First-principles data

4H-SiC (P6_3mc, no. 186), silicon interstitial, 4H polytype, charge +1, spin 1/2, about C1 symmetry, nucleus: C with 4 Si at 1.87 to 1.90 Å, 6.64 Å from the atom with the most spin; DD-PBE0 on HSE06 geometries (remark: this charge is never the stable one; probably depends on the cell's size; sensitive to the k-mesh; rough, as it's sensitive to the k-mesh); ¹³C Fermi contact term a 29.3 MHz; dipolar part of the ¹³C hyperfine interaction, (A∥ − A_iso)/2 -0.35 MHz
C (Fd-3m, no. 227), substitutional selenium, charge +1, spin 1/2, about Cs symmetry, nucleus: C with 3 C at 1.52 to 1.53 Å and 1 Se at 1.84 Å, 1.84 Å from the atom with the most spin; r²SCAN on HSE06 geometries (remark: in a test radical the isotropic part was over 25% off the all-electron value); ¹³C Fermi contact term a 69.8 MHz; dipolar part of the ¹³C hyperfine interaction, (A∥ − A_iso)/2 2.59 MHz